Calculated properties

[DD-PBE0 on HSE06 geometries] rutile (titanium(IV) oxide), Ir_Ti, charge 0, spin 1/2, about C2h symmetry, nucleus: Ir with 6 O at 1.96 to 2.02 Å, part of the defect and with the most spin (remark: transition-metal guests' couplings missed their lab check; much of the isotropic part may be the PAW potential's error; the PAW potential made test molecules' isotropic parts too large; the orbital term is left out, and may be large; the isotropic part lacks core polarization): isotropic ¹⁹³Ir hyperfine coupling a = -67.2 MHz
[rev-vdW-DF2 on r²SCAN+rVV10 geometries] amorphous Sc2O3, one Ar atom (remark: not checked against measurements; a learned potential made the glass): solution energy at the lowest site (from the free gas, negative if bound, median over 5 cells) = 2.13 eV